Calculated properties

At the DFT-PBE level, Na3OCl [Pm-3m] (+1% biaxial strain in the (001) plane) shows a total energy per atom referenced to zero strain of 0.871 meV/atom and an avg. in-plane stress (+ = tension) of 0.720 GPa. According to PET-OMat-S (machine-learned potential), orthorhombic PbCl2 ((001) in-plane biaxial strain of +1.5%) has a total energy per atom referenced to zero strain of 1.599 meV/atom and an avg. in-plane stress (+ = tension) of 0.581 GPa. At the DFT (LDA) level, Mg3SeTe2 [P3m1] (+1% biaxial strain in the (0001) plane) shows a total energy per atom referenced to zero strain of 1.477 meV/atom and an avg. in-plane stress (+ = tension) of 0.726 GPa. At the DFT-PBE level, ScGaAlN3 [Imm2, #44] ((001) in-plane biaxial strain of +2%) shows a total energy per atom referenced to zero strain of 11.55 meV/atom and an avg. in-plane stress (+ = tension) of 9.145 GPa. According to MACE-MPA-0 (machine-learned potential), Fe2CoPd [P4/mmm, #123] (+1.6% [100] uniaxial strain) has a total energy per atom referenced to zero strain of 0.896 meV/atom and an axial stress under uniaxial loading (tensile positive) of 1.343 GPa. At the PET-OMat-S (machine-learned potential) level, Co2CuAl2 [R-3m, #166] ((0001) in-plane biaxial strain of -3.6%) shows a total energy per atom referenced to zero strain of 28.60 meV/atom and an avg. in-plane stress (+ = tension) of -10.54 GPa. At the DFT-PBE level, corundum-type Ti2O3 (-0.5% [11-20] uniaxial strain) shows a total energy per atom referenced to zero strain of 0.237 meV/atom and an axial stress under uniaxial loading (tensile positive) of -1.094 GPa. According to r2SCAN+D3(BJ), P4S5 [P21/m, #11] (+1.5% [001] uniaxial strain) has a total energy per atom referenced to zero strain of 0.235 meV/atom and an axial stress under uniaxial loading (tensile positive) of 0.260 GPa. At the PET-OMAD-S (machine-learned potential) level, LiInO2 [I41/amd, #141] ((001) in-plane biaxial strain of +1.2%) shows a total energy per atom referenced to zero strain of 2.235 meV/atom and an avg. in-plane stress (+ = tension) of 2.613 GPa. According to r2SCAN+D3(BJ), Rb4GaVF12 [P-3m1, #164] (-1.5% [0001] uniaxial strain) has a total energy per atom referenced to zero strain of 0.258 meV/atom and an axial stress under uniaxial loading (tensile positive) of -0.352 GPa. At the rigid-ion Morse (force field) level, columbite TiO2 ((100) in-plane biaxial strain of +1%) shows a total energy per atom referenced to zero strain of 2.644 meV/atom and an avg. in-plane stress (+ = tension) of 3.998 GPa. According to DFT (LDA), SnMoS4 [P-6m2, #187] (+3% [0001] uniaxial strain) has a total energy per atom referenced to zero strain of 1.838 meV/atom and an axial stress under uniaxial loading (tensile positive) of 1.193 GPa. According to MACE-MPA-0 (machine-learned potential), Y2ScInN4 [I-4m2, #119] ((001) in-plane biaxial strain of +4.5%) has a total energy per atom referenced to zero strain of 45.50 meV/atom and an avg. in-plane stress (+ = tension) of 10.63 GPa. At the MACE-MPA-0 (machine-learned potential) level, FeRuCo3Ni3 [P-4m2] (+1% uniaxial strain along [100]) shows a total energy per atom referenced to zero strain of 0.611 meV/atom and an axial stress under uniaxial loading (tensile positive) of 1.736 GPa. According to SevenNet-0+D3(BJ) (machine-learned potential), BiSb3Te6 [R3m] (+0.5% biaxial strain in the (0001) plane) has a total energy per atom referenced to zero strain of 0.232 meV/atom and an avg. in-plane stress (+ = tension) of 0.225 GPa. According to EAM (force field), Fe3Pt6Ni2Ag [C2/m] (+1.2% biaxial strain in the (010) plane) has a total energy per atom referenced to zero strain of 3.525 meV/atom and an avg. in-plane stress (+ = tension) of 3.565 GPa. At the DFT (LDA) level, Mg2CdZnO4 [C2/m] (-1% biaxial strain in the (100) plane) (remark: doubtful: it includes the strain energy of another functional's geometry) shows a total energy per atom referenced to zero strain of -1.151 meV/atom. At the EAM (force field) level, η2-AlCu [C2/m] (+2.4% biaxial strain in the (001) plane, other dimensions held) shows a total energy per atom referenced to zero strain of 17.03 meV/atom and an avg. in-plane stress (+ = tension) of 6.931 GPa. According to DFT-PBEsol, a sheet of NbMo2ReS8 (+2% biaxial strain in its plane) has a total energy per atom referenced to zero strain of 10.98 meV/atom and a mean in-plane 2D stress (positive = tensile) of 3.139 N/m. According to PW91, LiMg2 [P63/mmc, #194] (+2% [0001] uniaxial strain) has a total energy per atom referenced to zero strain of 1.579 meV/atom and an axial stress under uniaxial loading (tensile positive) of 1.225 GPa. At the MACE-MPA-0 (machine-learned potential) level, WMo6C7 [P-6m2, #187] ((11-20) in-plane biaxial strain of -1.6%) shows a total energy per atom referenced to zero strain of 12.20 meV/atom and an avg. in-plane stress (+ = tension) of -12.05 GPa. At the PET-OMat-S (machine-learned potential) level, TaNbC2 [P-6] (+2.4% biaxial strain in the (0001) plane) shows a total energy per atom referenced to zero strain of 21.95 meV/atom and an avg. in-plane stress (+ = tension) of 11.61 GPa. At the DFT-PBEsol level, SnGe3 [P-6m2, #187] ((0001) in-plane biaxial strain of +2%, no out-of-plane cell relaxation) shows a total energy per atom referenced to zero strain of 8.444 meV/atom and an avg. in-plane stress (+ = tension) of 2.672 GPa. According to PET-MAD-S 1.6+D3(BJ) (machine-learned potential), NbP [I41md, #109] ((001) in-plane biaxial strain of +3%, no out-of-plane cell relaxation) has a total energy per atom referenced to zero strain of 35.73 meV/atom and an avg. in-plane stress (+ = tension) of 11.54 GPa. At the DFT-PBEsol level, Ge3Si [P3m1] (-2.4% uniaxial strain along [1-100]) shows a total energy per atom referenced to zero strain of 5.178 meV/atom and an axial stress under uniaxial loading (tensile positive) of -3.095 GPa. At the DFT-PBE level, SrAu5 [P6/mmm, #191] (-1.5% [0001] uniaxial strain) (remark: doubtful) shows a total energy per atom referenced to zero strain of 1.730 meV/atom. According to MACE-MPA-0 (machine-learned potential), Mg4SnGeSi2N8 [P1, #1] (+2% [001] uniaxial strain, lateral dimensions fixed) has a total energy per atom referenced to zero strain of 3.780 meV/atom and an axial stress under uniaxial loading (tensile positive) of 4.834 GPa. According to DFT-PBEsol, Sn3GeO8 [I-42m, #121] ((001) in-plane biaxial strain of -1.2%) has a total energy per atom referenced to zero strain of 4.112 meV/atom and an avg. in-plane stress (+ = tension) of -5.099 GPa. According to CHGNet 0.3.0+D3(BJ) (machine-learned potential), Cd2MnS3 [Imm2, #44] (+2.25% [010] uniaxial strain) has a total energy per atom referenced to zero strain of 0.656 meV/atom and an axial stress under uniaxial loading (tensile positive) of 0.443 GPa. At the WC level, Ni2PCl [P-4m2, #115] ((001) in-plane biaxial strain of +3%) shows a total energy per atom referenced to zero strain of 10.14 meV/atom and an avg. in-plane stress (+ = tension) of 3.490 GPa. According to PET-MAD-S 1.6+D3(BJ) (machine-learned potential), ScInN2 [R-3m, #166] (+2.4% [1-100] uniaxial strain) has a total energy per atom referenced to zero strain of 6.747 meV/atom and an axial stress under uniaxial loading (tensile positive) of 7.533 GPa. According to vdW-DF2, YScInN3 [P3m1] (+4.5% shear strain between [11-20] and [1-100]) has a total energy per atom referenced to zero strain of 8.598 meV/atom and a shear stress component of 4.357 GPa.